Calculated properties

Within r2SCAN meta-GGA, Cu2CaNaSb2 in P-3m1, No. 164 is found to have a theoretical density of 4.98 g/cc, an energy relative to competing phases of 38 meV atom⁻¹, a cohesive energy (E_coh) of 3.18 eV atom⁻¹ and a total DOS at the Fermi energy of 0.28 per eV per atom.
GeSO4 in Pnma was studied in HSE06, of the electrons alone, at long wavelengths, where its birefringence equals 0.137 and its RI equals 1.621.
Within GGA-PBE, TiHfN in Cmmm, No. 65 is found to have a mean atomic volume of 14.0 Å³/atom.
CrBeF6 in R-3, No. 148 was studied in r2SCAN+U, where its theoretical density equals 3.66 g/cc and its energy relative to competing phases equals 95 meV atom⁻¹.
Within r2SCAN meta-GGA, Th2ScSiN5 in Imma, No. 74 is found to have a formation energy from the elements of -1.68 eV atom⁻¹.
Within r2SCAN meta-GGA, SnSr3SeS3 in Cm, No. 8 is found to have an electron effective mass of 0.23 m_0.
MgNaN in P4/nmm, No. 129 was studied in r2SCAN+rVV10 with independent particles and r2SCAN+rVV10's gap, where absorption reaches 1 per μm (remark: by direct transitions alone, 0.07 eV above the indirect gap), where its photon energy at α = 1 × 10⁴ cm⁻¹ equals 1.48 eV.
Mg2VN3 in Cc was studied in r2SCAN meta-GGA, where its mean atomic volume equals 11.3 Å³/atom.
Within r2SCAN meta-GGA, Pd3SrB2 in P6/mmm, No. 191 is found to have a formation energy from the elements of -0.33 eV atom⁻¹.
Within HSE06 hybrid DFT, thortveitite-type indium germanate is found to have a net magnetization of 0.00 μB per atom.
ordered K0.5Li1.5O in I4/mmm, No. 139 was studied in GGA-PBE, where its theoretical density equals 2.11 g/cc, its energy relative to competing phases equals 141 meV atom⁻¹ and its cohesive energy (E_coh) equals 3.48 eV atom⁻¹.
Li3VSe4 in P-43m was studied in r2SCAN meta-GGA, where its mh* along the heaviest direction equals 1.639 m_0, its splitting between the top two valence bands at the VBM equals 0.57 eV and its complexity factor Nv*K* for electrons equals 1.7.